Calculations on the W/o-Hf₀.₅Zr₀.₅O₂/W stack in short circuit ((001)-oriented Pca2_1 film, (110)-oriented metal) (8 cation planes thick, ordered alloy, bcc W strained to fit the film, abrupt single-domain model, polarization counted from cubic fluorite, with 1/2 O removed and 1/2 N added for each outermost cation at its top interface, polarized away from the top interface, at the interface that the polarization points away from) with r2SCAN+rVV10 (remark: not checked against measurements) yield a Hf(film)–W(electrode) contacts per unit interface area of 15.1 per nm², a smallest interatomic separation between film-side Hf and electrode-side W of 2.90 angstrom, an average contact length d_avg from hafnium in the film to tungsten in the electrode of 3.57 angstrom, a Zr(film)–W(electrode) contacts per unit interface area of 12.6 per nm², a smallest interatomic separation between film-side Zr and electrode-side W of 3.10 angstrom and an average contact length d_avg from zirconium in the film to tungsten in the electrode of 3.36 angstrom.